{"compound": "clean (10-10) surface of β-Si3N4", "system": "C atom (in C6H6N; bonded to H and 2 C; one of 4 alike) of reacted aniline (split into C6H6N (on Si) and H (on N)), θ = 0.76 nm⁻²", "method": "HSE06 ΔSCF on r²SCAN+rVV10 geometries", "remark": "not checked against measurements; other products may be lower; less sure, as electrons probably drifted into a level that the hole pulls down", "core-level C 1s binding-energy shift (relative to C bonded to H and 2 C in gaseous aniline, a weighted mean over 5 such atoms) [eV]": 1.14}